First-principles data

PBE0-D3(BJ)//ωB97X-D3(BJ) predicts that the gas-phase dissociative ionization e⁻ + 4-CF3C6H4NH2 → C7H6F2N (SMILES Nc1ccc([C](F)F)cc1) + F⁺ + 2 e⁻ (parent molecule: 4-(trifluoromethyl)aniline) has a 0 K thermochemical threshold energy of 22.34 eV. B2GP-PLYP-D3(BJ)//ωB97X-D3(BJ) predicts that the dipolar dissociation (DD) channel e⁻ + IrF5 → F⁻ + [IrF4]⁺ + e⁻ (gas phase) (remark: not checked against measurements; a ground state's spin is unsure) has a 0 K thermochemical threshold energy of 10.47 eV. PBE0-D3(BJ)//ωB97X-D3(BJ) predicts that the gas-phase dissociative electron attachment e⁻ + TiEtCl → TiCl⁻ + C2H5 (remark: not checked against measurements) has a 0 K thermochemical threshold energy of 1.48 eV. PBE0-D3(BJ)//ωB97X-D3(BJ) gives the gas-phase dissociative ionization e⁻ + InMe2I → InMe2 + I⁺ + 2 e⁻ (remark: not checked against measurements) a 0 K thermochemical threshold energy of 13.55 eV. ωB97M-V//ωB97X-D3(BJ) predicts that the gas-phase electron-impact dissociative ionization SnFI3 + e⁻ → I⁺ + SnFI2 + 2e⁻ (remark: not checked against measurements) has a 0 K thermochemical threshold energy of 12.57 eV. PBE0-D3(BJ)//ωB97X-D3(BJ) gives the electron-induced cleavage of a free Co(CO)(NO)(N2) molecule into neutral Co(CO)(NO), the N2⁺ fragment ion and 2 outgoing electrons (remark: not checked against measurements) a 0 K thermochemical threshold energy of 16.38 eV. B2GP-PLYP-D3(BJ)//ωB97X-D3(BJ) gives the gas-phase dissociative electron attachment e⁻ + c-C6H12 → C6H11 (SMILES [CH]1CCCCC1) + H⁻ (parent molecule: cyclohexane) (remark: not checked against measurements) a 0 K thermochemical threshold energy of 3.59 eV. ωB97M-V//ωB97X-D3(BJ) gives the gas-phase dissociative ionization e⁻ + SnH2(NMe2) → SnH2 + NMe2⁺ + 2 e⁻ (remark: not checked against measurements; a ground state's spin is unsure; the ion is taken intact, though it has a lower isomer) a 0 K thermochemical threshold energy of 10.37 eV. PBE0-D3(BJ)//ωB97X-D3(BJ) gives the reaction BO2(g) + e⁻ → BO⁺(g) + O(g) + 2e⁻ (remark: not checked against measurements) a 0 K thermochemical threshold energy of 18.90 eV. PBE0-D3(BJ)//ωB97X-D3(BJ) predicts that the dipolar dissociation (DD) channel e⁻ + CClI2 → I⁻ + [CClI]⁺ + e⁻ (gas phase) (remark: not checked against measurements) has a 0 K thermochemical threshold energy of 7.44 eV. PBE0-D3(BJ)//ωB97X-D3(BJ) gives dissociative electron capture by gaseous BH(CO) to give B(CO) + H⁻ (remark: not checked against measurements) a 0 K thermochemical threshold energy of 3.73 eV. ωB97M-V//ωB97X-D3(BJ) predicts that ZrF2(OH)⁻ formation by electron attachment to gas-phase ZrF3(OH) with loss of a neutral fluorine atom (remark: not checked against measurements) has a 0 K thermochemical threshold energy of 5.99 eV. CCSD(T)//ωB97X-D3(BJ) gives CFBrCF⁻ formation by electron attachment to gas-phase C2F3Br with loss of a neutral fluorine atom (parent molecule: bromotrifluoroethylene) (remark: not checked against measurements) a 0 K thermochemical threshold energy of 2.76 eV. ωB97M-V//ωB97X-D3(BJ) gives the gas-phase ion-pair formation e⁻ + iPr-fmd → (CH3)2CHNCHN⁻ + iPr⁺ + e⁻ (parent molecule: the neutral radical of the N,N'-diisopropylformamidinato ligand) (remark: not checked against measurements) a 0 K thermochemical threshold energy of 8.57 eV. CCSD(T)//ωB97X-D3(BJ) predicts that the gas-phase dissociative electron attachment e⁻ + TeH(OSiMe3) → Te(OSiMe3)⁻ + H (remark: not checked against measurements) has a 0 K thermochemical threshold energy of 0.55 eV. CCSD(T)//ωB97X-D3(BJ) predicts that the gas-phase dissociative electron attachment e⁻ + GaMe2(SiH3) → GaMe(SiH3) + CH3⁻ (remark: not checked against measurements) has a 0 K thermochemical threshold energy of 3.11 eV. r2SCAN-D4//ωB97X-D3(BJ) predicts that the gas-phase dissociative ionization e⁻ + MgCp(SMe) → MgCp + SMe⁺ + 2 e⁻ (remark: not checked against measurements) has a 0 K thermochemical threshold energy of 12.19 eV. CCSD(T)//ωB97X-D3(BJ) predicts that the gas-phase dissociative ionization e⁻ + TeMe(CF3) → Te(CF3)⁺ + CH3 + 2 e⁻ (remark: not checked against measurements) has a 0 K thermochemical threshold energy of 11.54 eV. ωB97M-V//ωB97X-D3(BJ) gives the gas-phase electron-impact dissociative ionization SbHF2 + e⁻ → F⁺ + SbHF + 2e⁻ (remark: not checked against measurements) a 0 K thermochemical threshold energy of 22.04 eV. ωB97M-V//ωB97X-D3(BJ) gives CoF3⁻ formation by electron attachment to gas-phase CoF4 with loss of a neutral fluorine atom (remark: not checked against measurements) a 0 K thermochemical threshold energy of -2.35 eV. B2GP-PLYP-D3(BJ)//ωB97X-D3(BJ) gives the gas-phase dissociative ionization e⁻ + SiMe3(SH) → SiMe2(SH)⁺ + CH3 + 2 e⁻ (remark: not checked against measurements) a 0 K thermochemical threshold energy of 10.01 eV. ωB97M-V//ωB97X-D3(BJ) predicts that the gas-phase dissociative electron attachment e⁻ + Ga(NCO)2 → Ga(NCO)⁻ + NCO (remark: not checked against measurements) has a 0 K thermochemical threshold energy of 1.65 eV. CCSD(T)//ωB97X-D3(BJ) predicts that the Se⁻ + SH channel in DEA to Se(SH) in the gas phase (remark: not checked against measurements) has a 0 K thermochemical threshold energy of 0.64 eV. ωB97M-V//ωB97X-D3(BJ) gives the gas-phase ion-pair formation e⁻ + Nb(vinyl)F4 → Nb(vinyl)F3⁺ (rearranged) + F⁻ + e⁻ (remark: not checked against measurements) a 0 K thermochemical threshold energy of 9.38 eV.